## monoclinic ZrO2, vanadium hopping between interstitial positions, path: the lowest for long-range travel along one line, charge +2
HSE06 results
remark: a rival form or path lies close; the supercell may bias an open shell's anisotropy; not checked against measurements
minimum eigenvalue of ΔPij = Pij(saddle) − ⟨Pij(ground state)⟩, averaged over orientations, P being the elastic dipole tensor (positive for expansion): 1.8 eV
intermediate principal component of the activation elastic dipole, saddle point minus orientation-averaged ground state (positive if it expands the crystal): 6.2 eV
max. principal value of the migration dipole tensor, transition state minus orientational average of the ground state (> 0 for expansion): 25.3 eV